First-principles data

According to r2SCAN+rVV10, HfAuKTe3 (P21/m) has an electric field gradient V_zz at Au of 4.88 ×10²¹ V/m² and an EFG asymmetry parameter η at the Au site of 0.65.